Simulation summary

Crystal, Case, Theory, Remark, Result
hydroxylated m-ZrO2(-111) surface (4.5 bridging OH/nm²), "reaction MoO2(acac)2 → MoO2(acac)* + acac* (MoO2(acac)2 = bis(acetylacetonato)dioxomolybdenum), cell footprint 1.33 nm²", optB88-vdW//r2SCAN+rVV10, r2SCAN+rVV10 missed its lab check on barriers; a lower path may exist; includes a rearrangement of the surface; the saddle may be that of another motion, activation energy Ea referenced to the adsorbed state 0.82 eV
"amorphous SiO2 with 4.1 OH per nm², carrying the product of O-H* + Ru(cymene)(chd) → O-Ru(cymene)(chd·H)*", "reaction Ru(cymene)(chd·H)* + H2 → Ru(chd·H)(H2)* + cymene (with further changes of bonds), 1.45 nm² cell", rev-vdW-DF2//r2SCAN+rVV10, not checked against measurements; a lower path may exist; one patch of a glass that a learned potential made; the precursor's own reaction is doubtful; the saddle covers only part of the step; the slab has a lower form, activation energy Ea referenced to the adsorbed state 1.35 eV; apparent activation energy relative to the separated reactants 1.21 eV